Simulation summary

Formula; Space group; Theory; Result
Al6ZnAs4Se2S2; I-4m2, #119; r2SCAN+rVV10; formation energy from the elements -0.8 eV/atom
SnNi2Te2; P63/mmc, #194; DFT (r2SCAN); "mass density 7.64 g/cc; decomposition energy (negative if stable) -29 meV per atom; cohesive energy (E_coh) 3.67 eV/atom; N(E_F) 0.64 per eV per atom"
Ir3RuNa4Ge4; P-42m, #111; DFT (r2SCAN); incompressibility 54 GPa
Pd2RbAs2; C2/m, #12; DFT (r2SCAN); formation energy from the elements -0.5 eV/atom